Calculated properties

Sc5HfIn2 (Pbam); r2SCAN; formation energy per atom -0.31 eV/atom
Cs2Na12Te7 (P-6); r2SCAN+rVV10; formation energy per atom -1.14 eV/atom
Rb3SrPu2O9 (Cm); r2SCAN; formation energy per atom -2.52 eV/atom
Fr2LiCrF6 (P-3m1); r2SCAN+U; formation energy per atom -3.11 eV/atom